With RPBE, we obtain for MnGeO₃ (manganese metagermanate) in R3c ((0001) in-plane biaxial strain of -3.6%) a largest atomic spin magnetic moment of 4.370 Bohr magnetons. In experiments on unstrained MnGeO3 (orthorhombic, Pbca), the ordered moment is 4.37 μB (for Mn, 1.1 K, Mn I site). Calculations on Hf1 O6 Ru1 Sr2 in P4/mbm ((001) in-plane biaxial strain of -1%) with DFT (r2SCAN) yield a lattice parameter a of 5.537 Å, a lattice parameter c of 8.201 Å, a calculated density of 7.274 g/cm³, a mean nearest-neighbor separation of 2.116 Å, a minimum distance from Ru to its nearest neighbors of 1.960 Å and a maximum distance from Ru to its first-shell neighbors of 2.028 Å.